First-principles data

HfPd8 (I4/mmm), +3% uniaxial strain along [001] / r²SCAN / lattice parameter along the a axis 8.262 Å / unit cell dimension c 4.065 Å / calculated density 12.32 g/cm^3 / mean nearest-neighbour distance 2.741 Å / minimum distance from Pd to its nearest neighbors 2.735 Å / maximum first-shell bond length around palladium 2.833 Å